Crystal & System & Functional & Remark & Core-level Si 2p binding-energy shift (relative to the same atom without the defect) [eV] \\
\hline
model 2 of the SiO$_{2}$/Si(001) interface & Si atom (bonded to 4 Si at 2.32 to 2.39 Å; 2.5 Å from the defect's centre; 1.4 Å into the Si from the interface) at an O vacancy with added H (charge 0; spin moment 1 μB; 1.1 Å into the Si from the interface) in a stack & PBEsol ΔSCF on HSE06 geometries & atoms' shifts narrowly missed their lab check; one small model of the interface; the mean of any spin-split line; the passivant doesn't stay bonded at the defect; the frozen core made Si's shifts 12% too large in test molecules & -0.76 \\